Crystal  Symmetry  Method  Result
Pt2AgSn  Fm-3m  r²SCAN-L  electronic DOS in a window of about ±0.2 eV centered on the Fermi energy 0.407 states/eV per atom; average band velocity magnitude at E_F 9.191 10⁵ m/s
SnSe2 (tin diselenide)  P6_3/mmc, hexagonal  HISS+SOC  electronic DOS in a window of about ±0.2 eV centered on the Fermi energy 0.256 states/eV per atom